At the HSE level, CsCl-type ZrIr shows a m_spin(Ir) of 0.13 μ_B.